Simulation summary

| Crystal | Space group | Functional | Result |
|---|---|---|---|
| trigonal SrIrSiO$_{6}$ | P312, no. 149 | r2SCAN | nearest-neighbour Si–O distance 1.79 angstrom; nearest-neighbour Ir–O distance 1.93 angstrom; nearest-neighbour Sr–O distance 2.51 angstrom |
| Sc4InC2Bi | P-6m2 | r2SCAN | nearest-neighbour Sc–C distance 2.27 angstrom; nearest-neighbour Sc–Bi distance 3.20 angstrom; nearest-neighbour Sc–In distance 3.21 angstrom |
| orthorhombic Co$_{2}$OF$_{3}$ | Imma, no. 74 | r2SCAN+U | nearest-neighbour Co–O distance 1.74 angstrom; nearest-neighbour Co–F distance 1.98 angstrom |
| monoclinic CsZnGaAs$_{2}$ | C2/m, no. 12 | r2SCAN+rVV10 | nearest-neighbour Zn–As distance 2.47 angstrom; nearest-neighbour Ga–As distance 2.48 angstrom; nearest-neighbour Cs–As distance 3.61 angstrom |
| triclinic Mn$_{2}$WSe$_{4}$ | P1, no. 1 | r2SCAN | nearest-neighbour Mn–Se distance 2.42 angstrom; nearest-neighbour W–Se distance 2.51 angstrom |
| orthorhombic Sc$_{8}$Ga$_{2}$Al | Immm, no. 71 | r2SCAN | nearest-neighbour Sc–Ga distance 2.86 angstrom; first-neighbor distance r(Sc–Sc) 3.01 angstrom; nearest-neighbour Sc–Al distance 3.03 angstrom |
| rhombohedral Rb$_{2}$AgMoBr$_{6}$ | R$\bar{3}$m, no. 166 | r2SCAN+U+rVV10 | nearest-neighbour Mo–Br distance 2.61 angstrom; nearest-neighbour Ag–Br distance 2.78 angstrom; nearest-neighbour Rb–Br distance 3.71 angstrom |
| La3AgN3 | P4/mmm | r2SCAN | nearest-neighbour Ag–N distance 2.12 angstrom; nearest-neighbour La–N distance 2.48 angstrom |
| cubic Ba$_{12}$Au$_{6}$Zn | Im$\bar{3}$, no. 204 | r2SCAN | first-neighbor distance r(Au–Au) 2.95 angstrom; nearest-neighbour Ba–Au distance 3.21 angstrom; nearest-neighbour Ba–Zn distance 4.15 angstrom |
| hexagonal Ba$_{4}$Eu$_{4}$Zn$_{3}$PtO$_{15}$ | P6$_{3}$mc, no. 186 | r2SCAN | nearest-neighbour Zn–O distance 1.92 angstrom; nearest-neighbour Pt–O distance 1.99 angstrom; nearest-neighbour Eu–O distance 2.31 angstrom; nearest-neighbour Ba–O distance 2.73 angstrom |
| NaSc2UO6 | R3 | r2SCAN+U | nearest-neighbour Sc–O distance 2.06 angstrom; nearest-neighbour U–O distance 2.15 angstrom; nearest-neighbour Na–O distance 2.36 angstrom |
| tetragonal LaY$_{3}$Cu$_{4}$ | P4/mmm, no. 123 | r2SCAN | nearest-neighbour Y–Cu distance 2.98 angstrom; nearest-neighbour La–Cu distance 3.10 angstrom |
| Cs6Au2IBr3 | C2/m | r2SCAN+rVV10 | nearest-neighbour Cs–Br distance 3.55 angstrom; nearest-neighbour Cs–Au distance 3.60 angstrom; nearest-neighbour Cs–I distance 3.74 angstrom |
| orthorhombic Cu$_{4}$AgAl$_{3}$ | Pmma, no. 51 | r2SCAN | nearest-neighbour Cu–Al distance 2.54 angstrom; nearest-neighbour Cu–Ag distance 2.66 angstrom |
| tetragonal Co$_{2}$FeSi | P4/mmm, no. 123 | r2SCAN | nearest-neighbour Co–Si distance 2.40 angstrom; nearest-neighbour Co–Fe distance 2.45 angstrom |
| tetragonal VNi$_{6}$In | P4/mmm, no. 123 | r2SCAN | first-neighbor distance r(Ni–Ni) 2.45 angstrom; nearest-neighbour V–Ni distance 2.45 angstrom; nearest-neighbour Ni–In distance 2.55 angstrom |